Simulation summary

* indium zinc oxide (amorphous, 1 In per 1 Zn), Zn atom (with a share of the trapped electrons; neighbours O at 1.96, 2.07 and 2.09 Å; nearest metal In at 2.61 Å; 3.09 Å from the defect) at interstitial H (charge -1; as a hydroxyl; nearest metals In at 2.7 Å, In at 2.7 Å, In at 2.9 Å, In at 3.1 Å and Zn at 3.1 Å): LAK on r2SCAN geometries (remark: such values missed their lab check; a learned potential made the glass; it may ionize in a larger cell; metals trap two of the electrons, and in HSE06 such forms are almost never as stable as charge +1; includes a lasting rearrangement of the glass) ⁶⁷Zn quadrupole coupling constant (C_Q) -16.4 MHz, electric-field-gradient (EFG) asymmetry η 0.79
* clean NiAl(110) surface, S atom (in OS; bonded to O, and to Ni and Al of the surface) of reacted SOCl2 (split into OS (on Al and Ni) and 2 × Cl (on Al and Ni)), coverage 1.08 per nm²: r2SCAN+rVV10 (remark: other products may be lower) r(S-O) 1.65 Å, S(adsorbate)-Ni(surface) bond distance 2.17 Å, S(adsorbate)-Al(surface) bond distance 2.35 Å, vertical offset Δz from the highest non-H atom of the pre-adsorption surface 1.7 Å
* clean In₀.₂₅Ga₀.₇₅N (101̄0) facet, reaction NH3(g) → NH2* + H* (dissociative adsorption; NH2 goes to the Ga atom and H to the N atom) at two bonded surface atoms (bare Ga and bare N), 1.39 nm² cell: RPBE//r2SCAN+rVV10 (remark: r2SCAN+rVV10 missed its lab check on barriers; one random arrangement of the alloy) activation energy with respect to the adsorbed reactant 0.79 eV, ΔETS with reactants at infinite separation as reference -0.21 eV, barrier for the reverse reaction 1.22 eV
* SiO₂-covered Si(111), Si atom (bonded to 1 H at 1.52 Å, 1 O at 1.69 Å and 3 Si at 2.36 to 2.49 Å; bonded to the added H; 0.4 Å into the Si from the interface) at interstitial H (charge -1; 0.6 Å into the amorphous SiO2 from the interface) in a stack: HSE06 (remark: one small model of the interface; a lower structure may be missing) Si IAO charge (ground state) 0.57 e
* InGaZnO₄ (IGZO) (P2/m, no. 10), vacancy-Ga pair (V_In–Ga_Zn), Ga and Zn ordered in rows, charge -1, spin 1/2, on the In site with 6 O at a mean 2.19 Å, about Cs symmetry, nucleus: In with 6 O at 2.15 to 2.21 Å, 3.83 Å from the atom with the most spin: DD-PBE0 on HSE06 geometries (remark: the isotropic part lacks core polarization) isotropic part of the ¹¹⁵In hyperfine interaction -2.15 MHz, axial component of the ¹¹⁵In hyperfine tensor, (A∥ − a_iso)/2 0.39 MHz
* Hf-substituted anatase TiO₂ (1 Hf on Ti sites per 8 formula units), (101) film at -2% biaxial strain, space group Cm, the ideal anatase cell's axes, single domain at 0 K and fixed strain: LDA (remark: the same calculation in r2SCAN+rVV10 missed its lab check) isotropic average of the static dielectric tensor 41.0, static relative permittivity along the film normal 61.5, a-axis static dielectric constant 60.3, εb(0) 38.9, static permittivity parallel to the c axis 23.7
* LaF3(0001), ligand transfer F* + HCl → Cl* + HF, which hands Cl to a top La atom (originally bonded to 9 F), 1.33 nm² cell: r2SCAN+rVV10 ZPE correction to the activation energy from the adsorbed state 0.01 eV, change in zero-point energy from the separated reactants to the transition state 0.06 eV, change in zero-point energy on adsorption, before reaction 0.05 eV, ΔE_ZPE for the reaction, from isolated reactants to isolated products 0.05 eV
* beta-gallium(III) oxide (C2/m, no. 12), C substituting for O, on the O site with 3 Ga neighbours at a mean 1.91 Å, net spin 1 μB at charge +3 and 0 μB at charge +2, in a metastable form at charge +2: HSE06 (remark: it has rearranged away from the named sites; one charge is never the lowest (negative U)) E(2+/3+) - E_VBM 2.48 eV, E_CBM - E(2+/3+) 1.73 eV
* Si₃₀C₁₀O₅₅H₃₀ model of organosilicate glass (SiCOH) with a methyl-to-silicon ratio of 1:3, reaction Si-CH3 + HCl → Si-Cl + CH4 of one molecule with one Si-CH3 bond, at one 1.83 Å bond picked as typical, with the attacked Si bonded to 3 O and 1 C, and the leaving C to 3 H and 1 Si at angles of 109°, 111° and 112° to the bond: transition-state theory on r2SCAN+rVV10 (remark: not checked against measurements; the glass is a bond-switching model; no tunnelling or back reaction) decadic logarithm of the kinetic prefactor in s⁻¹ with the zero-point vibrational term at 25 °C 12.5, log10 of the first-order rate constant in s⁻¹ at 400 °C for a molecule adjacent to the bond -2.3, log10(r/s⁻¹) for the per-bond rate r at 400 °C and an equilibrium gas pressure of 1 bar -7.9, decadic logarithm of the kinetic prefactor in s⁻¹ with the zero-point vibrational term at 400 °C 12.5, log10 of the first-order rate constant in s⁻¹ at 900 °C for a molecule adjacent to the bond 4.0, log10(r/s⁻¹) for the per-bond rate r at 900 °C and an equilibrium gas pressure of 1 bar -2.1
* α-arsenic tritelluride, Cr substituting for As, on the 4i site with 6 Te neighbours at a mean 2.87 Å, with the pure elements as reservoirs: rev-vdW-DF2 with HSE06 band edges (remark: not checked against measurements) formation energy with the Fermi level at midgap -0.54 eV, most stable charge state with the Fermi level at midgap 0.00 e
* cation–anion codoped Pca2₁ ZrO₂ (V on 12.5% of cation sites, N on 6.25% of anion sites), stress-free, one quasi-random Zr28V4O60N4 cell: PBEsol (remark: not checked against measurements; a more distorted form of the stress-free polar phase is lower) isotropic aggregate bulk modulus, (KV + KR)/2 179 GPa, Hill-averaged shear modulus 73 GPa
* Al₀.₂₅Ga₀.₇₅As grown pseudomorphically on GaAs(001), Al atom (bonded to 4 As at 2.45 Å; 6.4 Å into the Al0.25Ga0.75As from the interface) in a stack: r2SCAN ΔSCF on HSE06 geometries (remark: atoms' shifts narrowly missed their lab check; one small model of the interface; the alloy is an ordered stand-in; the frozen core made Al's shifts 12% off in test molecules) Al 2p core-level shift with respect to the mean binding energy in the Al₀.₂₅Ga₀.₇₅As interior 0.00 eV
* gaseous Sn(acac)2⁺, doublet, cation of: bis(acetylacetonato)tin: ωB97X-D3(BJ) shortest centre–ligand Sn–O bond distance 2.020 Å, largest Sn–O separation between centre and ligand 2.090 Å, smallest angle between two Sn–O bonds at the same Sn atom 88 deg, widest angle at tin between two Sn–O bonds 174 deg
* a-In–Ga–Zn–O with cation ratio In:Ga:Zn = 2:1:2, O atom (bonded to 2 Ga and 2 Zn; 3.29 Å from the defect) at interstitial H (charge -1; as a hydroxyl; nearest metals Zn at 2.5 Å, In at 2.6 Å, Ga at 2.6 Å, Zn at 2.6 Å and Zn at 2.7 Å): r²SCAN (remark: not checked against measurements; a learned potential made the glass; it may ionize in a larger cell; metals trap two of the electrons, and in HSE06 such forms are almost never as stable as charge +1; without the cell's charged background, about 0.2 eV higher per unit of positive charge; with the core hole its sign may differ) initial-state O 1s core-level binding energy shift relative to the O average in the defect-free film 0.33 eV, initial-state contribution to the O 1s binding energy shift, referenced to the same atom with no defect present 0.53 eV
* dissociative ionization of gaseous Au(OH) by electron impact yielding Au⁺ + OH + 2 e⁻: ωB97M-V//ωB97X-D3(BJ) (remark: not checked against measurements) thermodynamic threshold (T = 0 K) 11.22 eV
* a free-standing (0001) film of 8 cation layers cut from α (corundum, R-3c) Al2O3, indexed on a 4.8 × 4.8 × 13.0 Å cell, with 1 H2O taken up on each face per 20 Å² cell: r2SCAN+rVV10 (remark: not checked against measurements; sensitive to the arrangement of H; the k-mesh can miss a band edge) electron affinity from the bulk CBM, averaged over both surfaces 0.62 eV